Computed values

Task: estimate the MACE-MPA-0 (machine-learned potential) result for VCu3 (No. 221) (remark: without LO-TO splitting).
Answer: maximum zone-center phonon frequency (no LO-TO splitting) 208 cm⁻¹